Computed values

[G0W0 from r²SCAN] zinc orthotitanate (P4_322), start: r²SCAN: smallest direct quasiparticle gap from G0W0 on top of r2SCAN = 4.62 eV, difference between the direct and fundamental band gaps (G0W0 from r2SCAN) = 0.00 eV [experiment: Zn2TiO4 (cubic inverse spinel, Fd-3m): optical gap 3.44 eV (direct Tauc plot, phase assigned within multiphase powder, diffuse reflectance Tauc plot)]